v2-sregTM gives a neutral S<sub>i</sub> center in tungsten titanium tin sulfide (WTiSn<sub>2</sub>S<sub>8</sub>) (C2/m) (24 atoms per supercell) (remark: doubtful: the cell's symmetry or starting geometry may have kept it from a lower structure) a D(E) averaged from about 0.4 eV below to about 0.4 eV above E<sub>F</sub> of 0.398 states/eV per atom.